{"formula": "cubic FeCsO2", "case": "start: r²SCAN", "xc": "spin-polarised G0W0@r²SCAN", "energy of the lowest unoccupied d state above the CBM (G0W0 from r2SCAN) [eV]": 0.00}
{"formula": "PbNi(BO3)2", "sg": "R-3", "case": "start: r²SCAN", "xc": "spin-polarised G0W0@r²SCAN", "energy of the lowest unoccupied d state above the CBM (G0W0 from r2SCAN) [eV]": 2.44}